First-principles data

We ran HSE06+D3 on C28H24N2O4S4 (space group P-1, No. 2) and found that its m_e* is 2.25 mₑ.